First-principles data

Q: What does PET-OMat-S (machine-learned potential) give for tetragonal Al4Co3Mn (P4/mmm, #123)?
A: The elastic tensor component C44 is 137.8 GPa, the maximum zone-centre vibrational frequency of the computational cell is 390.2 cm^-1, the Poisson's ratio (Voigt–Reuss–Hill average) is 0.259, the polycrystalline longitudinal sound velocity is 6.957 km/s, the isotropic aggregate V_S is 3.967 km/s and the Debye temperature Θ_D from the average sound velocity is 574.3 K.

Q: What does PET-OMat-S (machine-learned potential) give for Cs2Cd2PSb (P4mm)?
A: The elastic tensor component C44 is 9.13 GPa, the maximum zone-centre vibrational frequency of the computational cell is 195.9 cm^-1, the Poisson's ratio (Voigt–Reuss–Hill average) is 0.223, the polycrystalline longitudinal sound velocity is 2.434 km/s, the isotropic aggregate V_S is 1.454 km/s and the Debye temperature Θ_D from the average sound velocity is 146.9 K.

Task: estimate the SevenNet-0+D3(BJ) (machine-learned potential) result for AgGaSeS (P-4m2) (2 + 2 superlattice).
Answer: elastic tensor component C44 14.83 GPa, Poisson's ratio (Voigt–Reuss–Hill average) 0.387, polycrystalline longitudinal sound velocity 3.876 km/s, isotropic aggregate V_S 1.664 km/s and Debye temperature Θ_D from the average sound velocity 197.5 K

Task: estimate the SevenNet-0 (machine-learned potential) result for tetragonal GaYSi2 (P4/mmm, #123) (remark: doubtful: it relaxed to a cell whose proportions differ from the given one's by over 8%).
Answer: elastic tensor component C44 42.43 GPa, maximum zone-centre vibrational frequency of the computational cell 239.3 cm^-1, Poisson's ratio (Voigt–Reuss–Hill average) 0.400, polycrystalline longitudinal sound velocity 4.940 km/s, isotropic aggregate V_S 2.015 km/s and Debye temperature Θ_D from the average sound velocity 256.5 K

Task: estimate the MACE-MPA-0 (machine-learned potential) result for tetragonal Au2TaMg (P4/mmm, #123).
Answer: elastic tensor component C44 80.47 GPa, maximum zone-centre vibrational frequency of the computational cell 248.0 cm^-1, Poisson's ratio (Voigt–Reuss–Hill average) 0.335, polycrystalline longitudinal sound velocity 3.601 km/s, isotropic aggregate V_S 1.794 km/s and Debye temperature Θ_D from the average sound velocity 230.9 K

Task: estimate the PET-MAD-S 1.6 (machine-learned potential) result for tetragonal IrYAs (I4_1md, #109).
Answer: elastic tensor component C44 33.70 GPa, maximum zone-centre vibrational frequency of the computational cell 268.3 cm^-1, Poisson's ratio (Voigt–Reuss–Hill average) 0.391, polycrystalline longitudinal sound velocity 4.267 km/s, isotropic aggregate V_S 1.808 km/s and Debye temperature Θ_D from the average sound velocity 223.6 K

Q: What does SevenNet-l3i5 (machine-learned potential) give for hexagonal CuNiLa2As2 (P-6m2, #187)?
A: The elastic tensor component C44 is 30.57 GPa, the maximum zone-centre vibrational frequency of the computational cell is 185.3 cm^-1, the Poisson's ratio (Voigt–Reuss–Hill average) is 0.344, the polycrystalline longitudinal sound velocity is 4.108 km/s, the isotropic aggregate V_S is 2.001 km/s and the Debye temperature Θ_D from the average sound velocity is 241.7 K.

Q: What does PET-OMat-S (machine-learned potential) give for tetragonal Au3RhTi2 (P4mm, #99)?
A: The elastic tensor component C44 is 72.17 GPa, the maximum zone-centre vibrational frequency of the computational cell is 250.4 cm^-1 and the Poisson's ratio (Voigt–Reuss–Hill average) is 0.401.